Simulation summary

Q: What does PBEsol on r2SCAN+rVV10 geometries give for a (0001) slab in vacuum with 7 cation layers cleaved from bulk wurtzite ZnO (space group P6_3mc) (p(2×2), +P face capped with 2 OH⁻ and −P face with 2 H⁺, 1 Be on Zn sites per 36 Å², dopants in the top cation layer of the −P face) (remark: the same calculation in r2SCAN+rVV10 missed its lab check)?
A: The segregation energy of Be from the film's middle, negative if favorable is -0.293 eV per Be.

Q: What does r2SCAN+rVV10 give for a free-standing (100) film of 6 cation layers cut from polar orthorhombic (Pca21) HfO2 (polar axis c, 1×2 cell, bare, doped with 1 Be for Hf and 1 O vacancy per 51 Å² cell, dopants in the second cation layer) (remark: this method missed its lab check; the doped film is only metastable with the dopants in the middle; includes a rearrangement of a face with the dopants in the middle)?
A: The segregation energy of Be from the film's middle, negative if favorable is -0.699 eV per Be.